Calculated properties

According to RPBE ΔSCF on r2SCAN+rVV10 geometries, a C atom (bonded to 3 H and F) of intact adsorbed CH3F on Ru(0001), with a quarter layer of O in hcp hollows (2×2) (coverage 0.99 per nm²) (remark: not checked against measurements) has a ΔBE(C 1s) vs. C bonded to 3 H and F in CH3F(g) (adsorbate-free surface work function added) of -1.76 eV.

According to DFT (r2SCAN), iridium diffusion by exchange with a vacancy in Mo (molybdenum) (Im-3m) (on Mo's site, paired with a vacancy of Mo) has a Bader charge of Ir in the lowest-energy configuration of -1.34 e, a μ(Ir) in the lowest-energy state of 0 Bohr magnetons, a relaxation volume in the lowest-energy state of -7.8 Å^3 and a nearest iridium-molybdenum separation in the lowest-energy state of 2.72 Å.

At the r2SCAN ΔSCF on r2SCAN+rVV10 geometries level, a surface Zr atom (bonded to 6 O; 1.3 Å below the adsorbate-free surface's top heavy atom) beside intact adsorbed AlMe2Cl on hydroxylated monoclinic ZrO2 (-111) facet with 4.5 μ-OH groups per nm² (coverage 0.75 per nm²) (remark: its lab check passed, but had no case like this; partly dissociated, with a bond stretched by over 18%; a bond of the surface opens; less sure for a transition metal in a compound) shows a zirconium 3d5/2 core-electron binding energy shift (ΔCEBE) from the same level in the substrate of 0.44 eV, a ΔBE_initial(Zr 3d5/2) vs. substrate peak of 0.40 eV and a final-state term of ΔEB(Zr 3d5/2) relative to the substrate peak of 0.04 eV.

According to HSE06 on r2SCAN geometries, an O atom (bonded to 1 In and 2 Ga; 2.48 Å from the defect) at interstitial H (charge -1; as a hydroxyl; nearest metals Ga at 2.3 Å, Ga at 2.5 Å, Ga at 2.6 Å, Ga at 2.7 Å and Ga at 2.7 Å) in a-InGaO (In:Ga = 1:5) (remark: such values missed their lab check; a learned potential made the glass; metals trap two of the electrons, and in HSE06 such forms are almost never as stable as charge +1; includes a lasting rearrangement of the glass) has a ¹⁷O NMR quadrupolar coupling parameter C_Q of 5.81 MHz.